DFT results

* ordered In0.75Ga0.25N (Cm, No. 8), (010) slab, t_film = 3.4 Å: MACE-MPA-0 (machine-learned potential) surface energy per unit area 1.0 J/m2
* face-centered cubic aluminum, (001) slab, t_film = 10.0 Å: MS2 calculated band gap 0.0 eV [measured: bulk Al (Fm-3m): band gap = 0 eV (a metal, no gap)]
* CSi7 (Amm2, No. 38), neutral silicon vacancy defect (Vac(Si)) (site 2 of 5), 32 atoms/cell: DFT-PBE average nearest-neighbor outward relaxation at the defect site -0.500 Å, greatest distance moved by any host atom 1.698 Å
* Ge5SiAsP5 (Cm, No. 8), nanosheet, 2-layer: r²SCAN+D3(BJ) (remark: doubtful) ionisation energy 5.5 eV